crystal & case & method & remark & core-level I 3d5/2 binding energy (from the vacuum level of the adsorbate-free surface, calibrated to one measured line) [eV] \\
\hline
clean Ge(100)-p(2×2) surface with asymmetric dimers & I atom (bonded to Hf, and to Ge of the surface; I-Hf 2.75 Å, I-surface Ge 2.90 Å) of intact adsorbed HfI4, surface concentration Γ = 0.78 nm⁻² & r2SCAN ΔSCF on r2SCAN+rVV10 geometries & its lab check passed, but had no case like this & 625.34 \\